Calculated properties

Compound & Case & Functional & Remark & Result \\
\hline
the reaction Mo((CH3)3CN)2(N(CH3)2)2* → Mo((CH3)3CN)(N(CH3)2)2* + (CH3)3CN* on Mo(110) precovered with 4.6 O per nm² & 1.75 nm² cell & harmonic transition-state theory on r2SCAN+rVV10//rev-vdW-DF2 & the same calculation in rev-vdW-DF2 missed its lab check on clean surfaces' barriers; may be too fast, as any rise to the separated fragments isn't counted & log₁₀ of the forward rate constant k$_f$ (s⁻¹) at 200 °C 7.9; log₁₀ of the forward rate constant k$_f$ (s⁻¹) at 300 °C 8.8; log₁₀ of the forward rate constant k$_f$ (s⁻¹) at 400 °C 9.5; log10 of the reactive uptake coefficient at 300 °C, excluding site blocking by the layer 0.0 \\
H transfer to the surface, AlH$_2$(N(CH$_3$)$_3$)* → AlH(N(CH$_3$)$_3$)* + H*, on Al/Ir-terminated IrAl(110) & - & harmonic transition-state theory on r2SCAN+rVV10//rev-vdW-DF2 & the same calculation in rev-vdW-DF2 missed its lab check on barriers; a bond is so stretched that an adsorbate may be little more than its pieces & log₁₀ of the forward rate constant k$_f$ (s⁻¹) at 200 °C 11.2; log₁₀ of the forward rate constant k$_f$ (s⁻¹) at 300 °C 11.5; log₁₀ of the forward rate constant k$_f$ (s⁻¹) at 400 °C 11.8; log10 of the reverse reaction rate per site in s⁻¹ at unit coverages and 300 °C 8.1 \\
decomposition of Al(N(CH$_3$)$_2$)2Cl* to Al(N(CH$_3$)$_2$)Cl* and N(CH$_3$)$_2$* on the Al/Co-terminated (110) surface of CoAl & - & harmonic transition-state theory on rev-vdW-DF2 & this method missed its lab check on barriers; the barrier may be far too high, as the path may not begin at the reactant's lowest pose & log₁₀ of the forward rate constant k$_f$ (s⁻¹) at 200 °C 6.6; log₁₀ of the forward rate constant k$_f$ (s⁻¹) at 300 °C 7.6; log₁₀ of the forward rate constant k$_f$ (s⁻¹) at 400 °C 8.3; log10 of the reverse reaction rate per site in s⁻¹ at unit coverages and 300 °C 7.0; base-10 logarithm of the reactive sticking coefficient at 300 °C 0.0 \\
reaction Al(N(CH3)2)3* + TiCpCl3* → Al(N(CH3)2)3Cl* + TiCpCl2* on Al-terminated Al3Ti(110) & - & harmonic transition-state theory on r2SCAN+rVV10//rev-vdW-DF2 & the same calculation in rev-vdW-DF2 missed its lab check on barriers; may include the slab's own magnetism & 200 °C forward rate constant per site at unit coverages, log10(k/s⁻¹) -0.7; 300 °C forward rate constant per site at unit coverages, log10(k/s⁻¹) 1.3; 400 °C forward rate constant per site at unit coverages, log10(k/s⁻¹) 2.8; log10 of the reverse reaction rate per site in s⁻¹ at unit coverages and 300 °C -2.3 \\
surface reaction BN(ads) → B(ads) + N(ads) on Al-terminated Al$_3$Ta(110) & - & harmonic transition-state theory on optB88-vdW//rev-vdW-DF2 & the same calculation in rev-vdW-DF2 missed its lab check on barriers & log₁₀ of the forward rate constant k$_f$ (s⁻¹) at 200 °C -6.8; log₁₀ of the forward rate constant k$_f$ (s⁻¹) at 300 °C -3.3; log₁₀ of the forward rate constant k$_f$ (s⁻¹) at 400 °C -0.8; log10 of the reverse reaction rate per site in s⁻¹ at unit coverages and 300 °C 9.0 \\
bromine abstraction from adsorbed Al(N(CH$_3$)$_2$)2Br by the aluminum-terminated (110) face of gamma-TiAl to leave Al(N(CH$_3$)$_2$)2 and Br on the surface & - & harmonic transition-state theory on RPBE//rev-vdW-DF2 & - & log₁₀ of the forward rate constant k$_f$ (s⁻¹) at 200 °C 9.8; log₁₀ of the forward rate constant k$_f$ (s⁻¹) at 300 °C 10.3; log₁₀ of the forward rate constant k$_f$ (s⁻¹) at 400 °C 10.7; log10 of the reverse reaction rate per site in s⁻¹ at unit coverages and 300 °C 10.0; base-10 logarithm of the reactive sticking coefficient at 300 °C 0.0 \\
elementary step Si$_2$H$_6$_ad → 2 SiH$_3$_ad on Rh(111) with a Cl precoverage of 4.0 × 10¹⁴ atoms/cm² & periodic surface cell of 1.01 square nanometres & harmonic transition-state theory on rev-vdW-DF2 & this method missed its lab check on clean surfaces' barriers; it may split as it lands; the path may rise further; only an estimate, as no saddle converged; further bonds break past the saddle & log₁₀ of the forward rate constant k$_f$ (s⁻¹) at 200 °C 11.5; log₁₀ of the forward rate constant k$_f$ (s⁻¹) at 300 °C 11.6; log₁₀ of the forward rate constant k$_f$ (s⁻¹) at 400 °C 11.6 \\
the reaction Mo(H2O)(NH)* → Mo(NH)* + H2O* on Mo/N-terminated β-Mo2N(001) & - & harmonic transition-state theory on RPBE//rev-vdW-DF2 & - & log₁₀ of the forward rate constant k$_f$ (s⁻¹) at 200 °C 7.2; log₁₀ of the forward rate constant k$_f$ (s⁻¹) at 300 °C 8.2; log₁₀ of the forward rate constant k$_f$ (s⁻¹) at 400 °C 8.8 \\
surface reaction CH$_2$CHCCH$_2$O* + O* ⟶ CHCHCCH$_2$O* + OH* on the Ru(10$\bar{1}$1) slab & - & harmonic transition-state theory on RPBE//rev-vdW-DF2 & - & 200 °C forward rate constant per site at unit coverages, log10(k/s⁻¹) 0.5; 300 °C forward rate constant per site at unit coverages, log10(k/s⁻¹) 2.8; 400 °C forward rate constant per site at unit coverages, log10(k/s⁻¹) 4.3; log10 of the reverse reaction rate per site in s⁻¹ at unit coverages and 300 °C 5.8 \\
reaction Al(acac)I* → AlI* + acac* on Al-terminated θ-CuAl2(001) & acac: acetylacetonate & harmonic transition-state theory on optB88-vdW//rev-vdW-DF2 & the same calculation in rev-vdW-DF2 missed its lab check on barriers; the surface itself rearranges & log₁₀ of the forward rate constant k$_f$ (s⁻¹) at 200 °C 1.6; log₁₀ of the forward rate constant k$_f$ (s⁻¹) at 300 °C 3.6; log₁₀ of the forward rate constant k$_f$ (s⁻¹) at 400 °C 5.0; log10 of the reverse reaction rate per site in s⁻¹ at unit coverages and 300 °C 7.3 \\
elementary step CHCHCHCHCCHO* + * → CCHCHCHCCHO* + H* on Ir(211) & - & harmonic transition-state theory on optB88-vdW//rev-vdW-DF2 & the same calculation in rev-vdW-DF2 missed its lab check on barriers & log₁₀ of the forward rate constant k$_f$ (s⁻¹) at 200 °C 4.4; log₁₀ of the forward rate constant k$_f$ (s⁻¹) at 300 °C 6.1; log₁₀ of the forward rate constant k$_f$ (s⁻¹) at 400 °C 7.2; log10 of the reverse reaction rate per site in s⁻¹ at unit coverages and 300 °C 6.5 \\
bond cleavage in adsorbed SiCl$_3$N(C(CH$_3$)(NCH(CH$_3$)$_2$))(CH(CH$_3$)$_2$) yielding the adsorbates iPr-amd and SiCl$_3$ on silicon-terminated CoSi$_2$(111) & iPr-amd: N,N'-diisopropylacetamidinate & harmonic transition-state theory on RPBE//rev-vdW-DF2 & a lower, chelated state may have been missed; a lower path, on which other bonds change too, may exist; the reactant is unbound in this method, so this means little & log₁₀ of the forward rate constant k$_f$ (s⁻¹) at 200 °C -20.1; log₁₀ of the forward rate constant k$_f$ (s⁻¹) at 300 °C -14.6; log₁₀ of the forward rate constant k$_f$ (s⁻¹) at 400 °C -10.7 \\
the reaction CH3CNCH3* → CH3NCCH2* + H* on Sc/Si-terminated ScSi(010) (axes c < a < b) & - & harmonic transition-state theory on RPBE//rev-vdW-DF2 & the program warned about an electronic state & log₁₀ of the forward rate constant k$_f$ (s⁻¹) at 200 °C 1.3; log₁₀ of the forward rate constant k$_f$ (s⁻¹) at 300 °C 3.1; log₁₀ of the forward rate constant k$_f$ (s⁻¹) at 400 °C 4.4 \\
splitting of HCOOH* into co-products HCO* and OH* on the (0001) face of cobalt & - & harmonic transition-state theory on rev-vdW-DF2 & this method missed its lab check on barriers; the barrier may be far too high, as the path may not begin at the reactant's lowest pose & log₁₀ of the forward rate constant k$_f$ (s⁻¹) at 200 °C 5.7; log₁₀ of the forward rate constant k$_f$ (s⁻¹) at 300 °C 6.8; log₁₀ of the forward rate constant k$_f$ (s⁻¹) at 400 °C 7.6; log10 of the reverse reaction rate per site in s⁻¹ at unit coverages and 300 °C 3.6; base-10 logarithm of the reactive sticking coefficient at 300 °C -4.1 \\
decomposition of adsorbed CHC to adsorbed CH and adsorbed atomic carbon on Si-terminated TaSi$_2$(10$\bar{1}$2) & - & harmonic transition-state theory on rev-vdW-DF2 & this method missed its lab check on barriers & log₁₀ of the forward rate constant k$_f$ (s⁻¹) at 200 °C 2.0; log₁₀ of the forward rate constant k$_f$ (s⁻¹) at 300 °C 4.0; log₁₀ of the forward rate constant k$_f$ (s⁻¹) at 400 °C 5.4 \\
dissociation of SiI$_2$OC(CH$_3$)(CHC(CH$_3$)(O))* into acac* and SiI$_2$* on Ru/Si-terminated RuSi(110) (CsCl structure) & acac: acetylacetonate & harmonic transition-state theory on rev-vdW-DF2 & this method missed its lab check on barriers & log₁₀ of the forward rate constant k$_f$ (s⁻¹) at 200 °C 1.6; log₁₀ of the forward rate constant k$_f$ (s⁻¹) at 300 °C 3.5; log₁₀ of the forward rate constant k$_f$ (s⁻¹) at 400 °C 4.8; log10 of the reverse reaction rate per site in s⁻¹ at unit coverages and 300 °C 9.4 \\